Ba3LaO4 in Pmn2_1 by r²SCAN -> theoretical least direct gap 0.37 eV
La2N in R-3m by r2SCAN+rVV10 -> field gradient Vzz (La) -5.90 ×10²¹ V/m², field gradient's asymmetry (La) 0.00, quadrupole coupling size (La) 29.4 MHz, highest NQR line (La) 6.29 MHz, field gradient Vzz (N) 0.03 ×10²¹ V/m²
PbB5O7F3 in Cmc2_1 by r²SCAN -> rms displacement at 298 K (Pb, a) 0.085 Å, rms displacement at 298 K (Pb, b) 0.114 Å, rms displacement at 298 K (Pb, c) 0.097 Å, rms displacement at 298 K (B, a) 0.074 Å, rms displacement at 298 K (B, b) 0.119 Å, rms displacement at 298 K (B, c) 0.086 Å
I-43d Bi4Si3O12 (110)/Ia-3 In2O3 (110) by r2SCAN+rVV10 with HSE06 band edges (remark: this method missed its lab check) -> conduction offset (film less substrate) 2.85 eV
KFe(SeO4)2 in C2/m by r2SCAN + SOC -> magnetic anisotropy constant 0.087 MJ/m³, magnetic anisotropy energy 0.098 meV per magnetic atom
Y2CuInS4 in Cmcm by HSE06 + SOC -> undoped conductivity over relaxation time (a, 600 K) 1.6e-05 ×10¹⁸ per Ω m s, undoped conductivity over relaxation time (b, 600 K) 9.1e-06 ×10¹⁸ per Ω m s, undoped conductivity over relaxation time (c, 600 K) 2.4e-06 ×10¹⁸ per Ω m s
NbVPt2 in P4/mmm by r²SCAN -> field gradient Vzz (Nb) 0.28 ×10²¹ V/m², quadrupole coupling size (Nb) 2.13 MHz, highest NQR line (Nb) 0.355 MHz
LaHg2 in P6/mmm by r²SCAN -> field gradient Vzz (Hg) 31.1 ×10²¹ V/m², field gradient's asymmetry (Hg) 0.00
TiCoSi in Pnma by r²SCAN -> spin wave stiffness 332 meV Å², exchange stiffness 2.9 pJ/m
Sr6PdN in C2/m by r2SCAN+rVV10 -> states at the Fermi level 0.57 per eV per atom
Mg8Ir4B in Fd-3m by r²SCAN -> field gradient Vzz (Ir) -10.9 ×10²¹ V/m², field gradient's asymmetry (Ir) 0.00, quadrupole coupling size (Ir) 214 MHz, highest NQR line (Ir) 107 MHz
AuBi2 in Pa-3 by r2SCAN+rVV10 -> formation energy with spin-orbit coupling 0.026 eV/atom